trigonal AlIn3As2Sb2 [P3m1] (+1% uniaxial strain along [0001]) was studied in DFT (PBEsol), where its V/N equals 30.0 Å³/atom.